The (001) surface plane of B1 FRb (17.2-Å-thick slab) was studied in AM05, where its surface energy γ equals 0.18 J m-2.